DFT results

Within r²SCAN with half a core hole, an O atom (neighbours Ga at 1.80 Å (which has 4 O), Zn at 1.86 Å (4 O), Zn at 1.94 Å (4 O); 2.52 Å from the defect) at an O vacancy (charge +2; the missing O was bonded to 1 In, 1 Ga and 1 Zn; nearest metals In at 1.7 Å, Zn at 2.1 Å, Zn at 3.0 Å, Ga at 3.1 Å and Ga at 3.4 Å) in amorphous InGaZnO4 (1 eV broadening, energy scale calibrated to ZnO's measured peak) (remark: such values missed their lab check; a learned potential made the glass; includes a lasting rearrangement of the glass) is found to have an onset of the O K-edge absorption (where the cross-section reaches 0.25 Mb) of 532.55 eV, a centroid of the O K-edge absorption (over 528 to 548 eV) of 539.09 eV, a peak energy of the O K-edge absorption (1st of 2 peaks) of 536.7 eV and a peak energy of the O K-edge absorption (2nd of 2 peaks) of 542.6 eV.